- ZrCu2Ga2 (I4/mmm): PBEsol formation energy -0.35 eV per atom
- CsZnTlF4 (I4mm), +2% uniaxial deformation along [001]: r2SCAN+SOC volume 18.5 Å³ per atom